DFT-HSE06 run on wurtzite GaN (P63mc), F on N's site next to Mn on Ga's site, charge +2, spin 2, about Cs symmetry, nucleus: Ga with 4 N at 1.93 to 1.97 Å, 3.02 Å from the atom with the most spin, mean of 2 alike finished: CQ(⁶⁹Ga) = 9.62 MHz, quadrupolar asymmetry parameter ηQ = 0.75, integrated spin magnetization in the atom's Voronoi volume = 0.010 electrons, atomic s spin population ρs (PAW sphere) = 0.003 electrons, p-orbital spin population in the atom's PAW sphere = 0.005 electrons, d-projected spin magnetization within the atom's PAW sphere = 0.002 electrons
r2SCAN on HSE06 geometries run on beta-Ga2O3 (C2/m), Fe on Ga's site next to N on O's site, charge +1, spin 5/2, on the Ga site with 6 O at a mean 2.00 Å and the O site with 3 Ga at a mean 1.87 Å, about Cs symmetry, nucleus: Ga with 3 O at 1.83 to 1.86 Å and 1 N at 1.96 Å, 3.39 Å from the atom with the most spin, mean of 2 alike finished: CQ(⁶⁹Ga) = -20.4 MHz, integrated spin magnetization in the atom's Voronoi volume = 0.005 electrons